First-principles data

r2SCAN+rVV10 predicts that the SeMoS/SMoSe bilayer of Janus MoSSe in the AbA BcB configuration (at -4% biaxial strain, sites lettered from the bottom, anions in capitals) (remark: not checked against measurements) has an electron transfer from the lower layer to the upper of 1.67 ×10¹² cm⁻².

r2SCAN+rVV10 predicts that the SeWS/SWSe bilayer of Janus WSSe in the AbA BcB configuration (under a vertical pressure of 8 GPa, sites lettered from the bottom, anions in capitals) (remark: not checked against measurements) has an electron transfer from the lower layer to the upper of 6.27 ×10¹² cm⁻².